DFT results

Compound; Symmetry; Case; Theory; Remark; Result
monoclinic gallium oxide; -; zinc-indium pair (Zn(Ga)–In(Ga)), charge 0, spin 1/2, on the Ga site with 4 O at a mean 1.84 Å and the Ga site with 6 O at a mean 2.00 Å, about Cs symmetry, nucleus: Ga with 4 O at 1.83 to 1.87 Å, 4.44 Å from the atom with the most spin, mean of 2 alike; DD-PBE0 on HSE06 geometries; -; net spin on the atom (in its Voronoi cell) 0.001 electrons
m-hafnium oxide; -; tantalum-nitrogen pair (Ta(Hf)–N(O)), charge -1, spin 1/2, on the O site with 4 Hf at a mean 2.20 Å, about C1 symmetry, nucleus: Hf with 6 O at 2.05 to 2.26 Å and 1 N at 2.12 Å, 3.34 Å from the atom with the most spin; PBEsol on HSE06 geometries; -; net spin on the atom (in its Voronoi cell) 0.015 electrons
zircon-type hafnium silicate; -; manganese on the hafnium site (Mn(Hf)), charge -1, spin 2, about C2v symmetry, nucleus: Mn with 6 O at 1.97 to 2.22 Å, part of the defect and with the most spin; r2SCAN on HSE06 geometries; -; net spin on the atom (in its Voronoi cell) 3.796 electrons
zincblende gallium arsenide; -; tin-nitrogen pair (Sn(Ga)–N(As)), charge 0, spin 1/2, about C3v symmetry, nucleus: Ga with 4 As at 2.46 Å, 10.39 Å from the atom with the most spin, mean of 3 alike; HSE06; -; "net spin on the atom (in its Voronoi cell) 0.006 electrons; net s spin on the atom (in its PAW sphere) 0.002 electrons; net p spin on the atom (in its PAW sphere) 0.003 electrons"
diamond-cubic Ge; Fd-3m; C on Ge's site next to a vacancy of Ge, at the measured lattice, charge -3, spin 1/2, about Cs symmetry, nucleus: Ge with 4 Ge at 2.45 to 2.46 Å, 5.81 Å from the atom with the most spin; r2SCAN on HSE06 geometries; -; net spin on the atom (in its Voronoi cell) 0.012 electrons
diamond cubic silicon; No. 227; chromium-gold pair (Cr(i)–Au(Si)), charge -1, spin 2, about Cs symmetry, nucleus: Si with 4 Si at 2.36 Å, 6.08 Å from the atom with the most spin, mean of 2 alike; PBEsol on HSE06 geometries; "not a gapped ground state in this method; sensitive to the k-mesh"; net spin on the atom (in its Voronoi cell) -0.011 electrons
4H-silicon carbide; -; palladium on the silicon site (Pd(Si)), 4H polytype, charge -2, spin 1, on the hexagonal site of Si, about C3v symmetry, nucleus: Si with 4 C at 1.81 to 1.91 Å, 3.1 Å from the atom with the most spin, mean of 3 alike; PBEsol on HSE06 geometries; the ground state is unsure; net spin on the atom (in its Voronoi cell) 0.007 electrons
zincblende indium phosphide; -; vacancy-tin pair (V(P)–Sn(In)), charge +1, spin 1/2, about Cs symmetry, nucleus: Sn with 3 P at 2.61 Å, part of the defect, 3.85 Å from the atom with the most spin; HSE06; this charge is never the stable one; "net spin on the atom (in its Voronoi cell) 0.107 electrons; net s spin on the atom (in its PAW sphere) 0.104 electrons; net p spin on the atom (in its PAW sphere) 0.018 electrons; net f spin on the atom (in its PAW sphere) 0.001 electrons"